Computed values

With r2SCAN, we obtain for Sc4PSe3 (space group I4/mmm) (on the lattice of Sc4AsSe3) an elastic constant C33 of 160.0 GPa, an elastic constant C44 of 38.57 GPa, a VRH Poisson's ratio of 0.239, a polycrystalline P-wave velocity of 5.726 km/s, a shear sound speed (polycrystalline) of 3.352 km/s and a Debye temperature (elastic) of 404.7 K.